Simulation summary

CoI6V (space group C2/m)
functional: r²SCAN+U+rVV10
minimum V–I interatomic distance: 2.75 Å
minimum Co–I interatomic distance: 2.77 Å

La4CoGe (space group C2/c)
functional: DFT (r2SCAN)
formation energy per atom: -0.3 eV per atom

CGe6Ta10 (space group P-31m)
functional: DFT (r2SCAN)
maximum ρλ over the transport axes: 18.2 ×10⁻¹⁶ Ω m²

Zr4Ru3Ir (space group Pmmm)
functional: DFT (r2SCAN)
real part of the dielectric constant at a wavelength of 633 nm: 1.5
ε_2 at 633 nm: 20

Ca7Cd3N2 (space group Cmmm)
functional: DFT (r2SCAN)
average Bader volume of Ca: 15.7 Å3
average Bader volume of Cd: 48.0 Å3
average Bader volume of N: 21.0 Å3

LiNaPaSe3 (space group P2_1/m)
functional: r²SCAN+rVV10
calculated E_g^dir: 0.71 eV
bandgap calculated with spin–orbit coupling (SOC): 0.55 eV

brucite-type CdH2O2
functional: r²SCAN+rVV10
V_zz(Cd): 5.21 ×10²¹ V/m²
η_Q(Cd): 0.00
V_zz(O): 11.2 ×10²¹ V/m²
η_Q(O): 0.00
O quadrupolar coupling constant C_Q (absolute value): 6.96 MHz
highest zero-field quadrupole resonance frequency of the O nuclei: 2.09 MHz

F6Rb2Tc (space group P-3m1)
functional: r²SCAN shifted to the HSE06 gap
ordinary-ray index of refraction at a wavelength of 589 nm: 1.56
refractive index along the c axis at 589 nm: 1.54